Computed values

Crystal & System & Theory & Remark & Migration barrier of the Al_Cu–V_Cu complex in the [$\bar{1}$01] direction [eV] & Migration barrier of the Al_Cu–V_Cu complex in the [1$\bar{2}$1] direction [eV] & Diffusion barrier of the Al interstitial or interstitialcy along [$\bar{1}$01] [eV] & Diffusion barrier of the Al interstitial or interstitialcy along [1$\bar{2}$1] [eV] \\
\hline
Al diffusion along the coherent interface of Cu(111) with two sheets of h-BN & domain-matched at 1:1 surface unit cells, 0° twist, BN carrying strains of 0.7% and 0.7% & RPBE+D4 & the same calculation in r2SCAN missed its lab check; an idealized interface & 0.74 & 0.74 & 1.09 & 1.09 \\